Computed values

* clean C54-TiSi$_2$(001) slab, surface Ti atom (bonded to 8 Si, and to Cl of the adsorbate; 0.1 Å above the adsorbate-free surface's top heavy atom; one of 2 alike) beside intact adsorbed WCl5, areal coverage of 0.64 per square nanometer: PBEsol ΔSCF on r2SCAN+rVV10 geometries (remark: its lab check passed, but had no case like this; the thin slab distorts; the surface is metastable, as it has a lower form; its calibration, in a metal, may not carry over; at best metastable, as a reacted form is lower) Ti 2p3/2 binding energy (referenced to the Fermi level, calibrated to one measured line) 454.00 eV